Task: estimate the DFT (r2SCAN) result for orthorhombic Ti11B10 [Cmmm].
Answer: ΔH_f -0.83 eV per atom

Task: estimate the hybrid DFT (HSE06) result for monoclinic In8Ga7Al16RhO48 [P2].
Answer: ΔH_f -2.33 eV per atom

Task: estimate the r2SCAN+rVV10 result for monoclinic Lu2HfSnS6 [C2/m].
Answer: ΔH_f -1.78 eV per atom

Q: What does DFT (r2SCAN) give for orthorhombic MnAuB [Cmcm]?
A: The ΔH_f is -0.22 eV per atom.

Task: estimate the r2SCAN+U result for monoclinic Zn11Ni9Al2O22(OH)2 [C2/m].
Answer: ΔH_f -1.57 eV per atom

Q: What does DFT (r2SCAN) give for AcCoSi3 [I4mm]?
A: The ΔH_f is -0.50 eV per atom.

Task: estimate the HSE06+D3 result for trigonal W3S14 [P3].
Answer: ΔH_f -0.43 eV per atom

Q: What does r2SCAN+U+rVV10 give for monoclinic Co2TaSbO6 [P21]?
A: The ΔH_f is -1.88 eV per atom.